KNdTe2 (R-3m)
functional: r²SCAN+rVV10
K 3p orbital occupancy per atom: 6.0
K 3p-band center vs. VBM (occupied states): -13.62 eV
Nd 5d orbital occupancy per atom: 1.9
Te 5s orbital occupancy per atom: 1.7
Te 5s-band center vs. VBM (occupied states): -9.96 eV
Te 5p orbital occupancy per atom: 4.8

Ge1 S3 Se4 Y8 (R-3m, No. 166)
functional: r2SCAN
Y 4d orbital occupancy per atom: 2.1
Ge 4s orbital occupancy per atom: 1.3
Ge 4s-band center vs. EF (occupied states): -8.92 eV
Ge 4p orbital occupancy per atom: 3.2
Ge 4p-band center vs. EF (occupied states): -2.34 eV
Se 4p orbital occupancy per atom: 4.7